compound, symmetry, method, ⟨d⟩ from the Sr site to its 9 NNs [Å]
ordered SrI0.25Cl1.75, Pm, LDA, 3.066